Computed values

The point defect In_Pb in rocksalt lead monoselenide (Fm-3m) (1-in-16 replacement) was studied in PBEsol (remark: doubtful), where its substitutional energy equals 0.5 eV. The point defect Cu_Ni in nickel cobalt silicide (NiCoSi4) (R-3m) (1-in-4 replacement) was studied in PET-OMat-S (machine-learned potential), where its substitutional energy equals 1.5 eV. Within PBEsol, the point defect P_Si (site 1 of 7) in tin silicide (SnSi7) (P3m1) (1-in-28 replacement) is found to have a substitutional energy of 0.1 eV. Within PBE, Hg substituting for Al in GaAlSb2 (Cm) (under -1.5% of biaxial strain in the (11-20) plane, 1 in 8) is found to have a substitutional energy of 1.0 eV. The point defect Se_I in potassium tetrafluoroiodate(III) (KIF4) (Fmmm) (1-in-4 replacement) was studied in r2SCAN, where its substitutional energy equals 0.3 eV. The point defect As_Ge in vanadium osmium germanide (V6OsGe) (Pm-3) (1-in-4 replacement) was studied in PBE, where its substitutional energy equals -0.2 eV. The point defect P_S in Al2 S1 Se1 (P-6m2) (1-in-8 replacement) was studied in PBE+D3(BJ), where its substitutional energy equals 2.1 eV. Within PBE, the point defect Fe_Ta in alpha-elemental tantalum (1-in-32 replacement) is found to have a substitutional energy of 0.0 eV. Within rev-vdW-DF2, Au substituting for Pd in Pd (Fm-3m) (1 in 27) (remark: doubtful: it includes the strain energy of another functional's geometry) is found to have a substitutional energy of -0.2 eV. The point defect Ag_Co in fluorite-type cobalt disilicide (Fm-3m) (1-in-8 replacement) was studied in AM05 (remark: doubtful: it includes the strain energy of another functional's geometry), where its substitutional energy equals 3.0 eV. Within PBE, B substituting for Ge in SnGe (P4/nmm) (1 in 16) (remark: doubtful) is found to have a substitutional energy of 1.2 eV. Within LDA, the point defect Mn_Hg (next to 1 Se and 3 Te) in Hg2 Se1 Te1 (P3m1) (1-in-18 replacement) (remark: doubtful: it includes the strain energy of another functional's geometry) is found to have a substitutional energy of 0.1 eV.